Simulation summary

| Formula | Space group | System | Method | Remark | Surface energy [J m⁻²] |
|---|---|---|---|---|---|
| NbNi2B2 | Pmmn | (112) surface | r2SCAN meta-GGA | - | 2.47 |
| (111) Sc2PdAg surface | Fm-3m | - | r2SCAN meta-GGA | - | 1.36 |
| (100) LaZnGa3 surface | I4mm | - | r2SCAN meta-GGA | - | 0.94 |
| Fe3Ni4 | I4/mmm | (105) surface | r2SCAN meta-GGA | - | 2.41 |
| (100) Ba16LaAg8Sc7O32 surface | I4/mmm | - | r2SCAN meta-GGA | may be polar | 0.90 |
| (10-11) MnPdGe surface | P-62m | - | r2SCAN meta-GGA | - | 1.14 |
| (114) Pr2NiGa12 surface | P4/nbm | spin-unpolarized | r2SCAN meta-GGA | - | 0.98 |
| (110) IrAsTe surface | P213 | - | r2SCAN+rVV10 | - | 1.71 |
| manganese metal (Mn) | P4132 | (111) facet | r2SCAN meta-GGA | - | 1.87 |
| (100) MgNi4Zn8 surface | I4/mmm | spin-unpolarized | r2SCAN meta-GGA | - | 1.35 |
| (20-1) Ag4In3Sb(SeO4)8 surface | C2/m | - | r2SCAN meta-GGA | may be polar | 0.66 |
| RbSnS4 | P21/c | (001) surface | r2SCAN+rVV10 | - | 0.31 |